Simulation summary

monoclinic barium calcium aluminum arsenide Ba$_{2}$CaAl$_{2}$As$_{4}$ [C2/m], La atom occupying a Ca lattice site, in the growth that favours it most / r2SCAN+rVV10 with HSE06 band edges / formation energy with the Fermi level at midgap -0.01 eV
Ni$_{0.75}$Sn$_{0.25}$O [P1], random solid solution / r2SCAN+U (remark: The cell didn't keep the structure that is given, since its atoms moved up to 2.6 Å from their sites and it was strained by 18%, so its values are those of a distorted form) / site-averaged size of the atomic-sphere spin moment on nickel 1.58 Bohr magnetons